Calculated properties

At the r2SCAN meta-GGA level, W [Im-3m] (in shear on (123) along [11-1], other stresses relaxed) shows a distance between the W-W neighbours that the load stretches most (at 17.5% shear strain) of 2.984 Å, a distance between the W-W neighbours that the load stretches most (at 21% shear strain) of 3.035 Å, a distance between the W-W neighbours that the load stretches most (at 22.5% shear strain) of 3.056 Å, a distance between the W-W neighbours that the load stretches most (at 24.5% shear strain) of 3.080 Å and a distance between the W-W neighbours that the load stretches most (at 28% shear strain) of 3.114 Å.